First-principles data

With MACE-MPA-0 (machine-learned potential), we obtain for ScAl2Ga2N5 (R3m) a c44 of 11.95 GPa, a Poisson's ratio νH in the Hill approximation of 0.371, a vL (polycrystal) of 7.031 km/s, a transverse elastic wave velocity in the polycrystal of 3.181 km/s and an elastic Debye temperature θD of 468.3 K.
Calculations on TaCoGe (P6_3mc) with HSE06 yield a c44 of 116.0 GPa, a Poisson's ratio νH in the Hill approximation of 0.271, a vL (polycrystal) of 5.358 km/s, a transverse elastic wave velocity in the polycrystal of 3.003 km/s and an elastic Debye temperature θD of 410.9 K.